First-principles data

We ran HSE06 on r2SCAN geometries on an O atom (bonded to 3 In; 3.63 Å from the defect) at interstitial H (charge -1; as a hydroxyl; nearest metals In at 2.4 Å, In at 2.5 Å, Zn at 2.6 Å, Zn at 2.8 Å and Ga at 3.1 Å) in underdense amorphous InGaZnO4 of density 5.24 g/cm³ (remark: such values missed their lab check; a learned potential made the glass; metals trap two of the electrons, and in HSE06 such forms are almost never as stable as charge +1; includes a lasting rearrangement of the glass) and found that its C_Q(¹⁷O) is 5.14 MHz.